Computed values

Q: What does DFT-r2SCAN give for an O atom (bonded to 1 In and 2 Ga; 3.80 Å from the defect) at interstitial H (charge -1; as a hydroxyl; nearest metals Ga at 2.5 Å, Ga at 2.7 Å, In at 2.7 Å, Ga at 3.3 Å and Zn at 3.3 Å) in a-InGaZnO4 (low density, 5.24 g/cc) (remark: such values missed their lab check; a learned potential made the glass; metals trap two of the electrons, and in HSE06 such forms are almost never as stable as charge +1; includes a lasting rearrangement of the glass)?
A: The ¹⁷O QCC (C_Q) is 4.35 MHz and the ηQ is 0.29.